DFT results

Formula & Symmetry & Method & Electron band mass [mₑ] \\
\hline
GaInYN$_3$ & No. 12 & r²SCAN & 0.14 \\